DFT-r2SCAN run on TiV2Tc2 (space group I4/mmm) finished: volume = 14.0 Å³/atom
optB86b-vdW run on PbBi5O7(NO3)4F (space group P1) finished: volume = 13.0 Å³/atom
DFT-r2SCAN run on Li6Ba8Mg2NF23 (space group Immm) finished: volume = 13.1 Å³/atom
r2SCAN+rVV10 run on ordered K0.875Li0.125Si (space group Pa-3) finished: volume = 29.8 Å³/atom